Computed values

DFT-LDA gives Rh3Sn7 (Im-3m) a N(E) within ~0.4 eV of EF of 0.412 states/eV per atom. DFT (PBEsol) gives the YNbSn (100) surface (P4/nmm) (6.2 Å thin film) an electron work function of 3.71 eV. rev-vdW-DF2 gives selenium-site arsenic (As_Se) (site 3 of 4) in RbSb2Se4 (P-1) (1 out of 24) (remark: doubtful: this method may have relaxed the cell to another structure than the given one) a substitutional energy of 1.47 eV. DFT (r2SCAN) gives a neutral silicon-on-gold antisite defect (Si_Au) in AuCu4Si (C2/m) (periodic cell with 24 atoms) a N(E) within ~0.4 eV of EF of 0.298 states/eV per atom. hybrid DFT (HSE06) gives the InSb2Se (010) surface (P-1) (13.9 Å thin film) an average distance from each atom to its closest neighbor of 2.747 angstrom, a separation of the film's two opposite outermost atomic planes of 12.52 angstrom and a shortest interatomic distance of 2.664 angstrom. vdW-DF2 predicts that iron-site nickel (Ni_Fe) in Nb2Fe3Co (R-3m) (1 out of 12) (remark: doubtful) has a total spin moment per cell of 12.52 Bohr magnetons. DFT (PBEsol) predicts that the MgCu2Zn4 (10-11) surface (R-3m) (10.8 Å thin film) (remark: doubtful: the cells may differ in a second way, such as a distortion that only some of them made, so their differences needn't come from the stated change) has an electron work function of 4.28 eV. hybrid DFT (HSE06) gives K3Rb5Pd4S4Se4 (P1) a calculated bandgap of 2.07 eV. hybrid DFT (HSE06) predicts that a 2D sheet of AmOBr has a largest atomic spin magnetic moment of 5.359 Bohr magnetons. HSE12 predicts that the SrO2 (100) surface (Cmcm) (12.9 Å thin film) has a calculated bandgap of 4.37 eV. DFT (PBEsol) gives the AuCu3In (001) surface (Imma) (6.4 Å thin film) an electron work function of 4.25 eV. rVV10 predicts that Ta2Pd (P4/nmm) has a lowest optical-branch frequency at the BZ center (negative for an imaginary mode) of 80.48 1/cm. hybrid DFT (HSE06) predicts that SnSiGeSe6 (C2) has a Ge–neighbour distance averaged over the 4 closest atoms of 2.372 angstrom and a Si–neighbour distance averaged over the 4 closest atoms of 2.278 angstrom. PBEsol+DMFT predicts that RuPb3O6 (Cmc21) has a max. long-lived d moment (PM state) of 1.212 Bohr magnetons and a highest instantaneous on-site magnetic moment of the d electrons of 1.926 Bohr magnetons. PBEsol+DMFT predicts that mercury-site manganese (Mn_Hg) in β-HgS (1 out of 16) has a max. long-lived d moment (PM state) of 4.756 Bohr magnetons and a highest instantaneous on-site magnetic moment of the d electrons of 4.782 Bohr magnetons. N12 gives lanthanum-site calcium (Ca_La) in La4Rh (I4_1/amd) (1 out of 24) (remark: doubtful: it includes the strain energy of another functional's geometry) a substitutional energy of 0.35 eV. hybrid DFT (HSE06) gives InGa2As2Sb (Cm) a calculated bandgap of 0.57 eV. r2SCAN+D4 gives a neutral tellurium vacancy defect (Vac_Te) in BaIn2Te4 (P4/nbm) (28-atom supercell, elemental reference states) (remark: doubtful: it includes the strain energy of another functional's geometry) an E_f of 2.12 eV. DFT (r2SCAN) gives molybdenum-site niobium (Nb_Mo) (site 2 of 2) in VMo2TaS8 (Pmm2) (1 out of 4) a N(E) within ~0.4 eV of EF of 0.504 states/eV per atom. PET-OMat-S (machine-learned potential) predicts that a neutral manganese-on-gallium antisite defect (Mn_Ga) in MoMnGaN (P-3m1) (32-atom supercell, elemental reference states) has an E_f of 0.66 eV. Hartree-Fock gives potassium-site strontium (Sr_K) in K4AuCuAs2 (C2/m) (1 out of 16) a largest atomic spin magnetic moment of 0.036 Bohr magnetons. hybrid DFT (HSE06) gives the SrNiO3 (10-10) surface (P6_3mc) (4.6 Å thin film) an electron affinity of 2.07 eV. DFT (r2SCAN) predicts that a neutral gallium vacancy defect (Vac_Ga) in Hf3Ta2Ga3 (P-31m) (48-atom supercell, elemental reference states) has an E_f of 3.84 eV. WC predicts that the (010) surface of Ca6S5 (C2/m) (6.0 Å film) (remark: doubtful: it includes the strain energy of another functional's geometry) has a surface energy of 1.02 J m-2.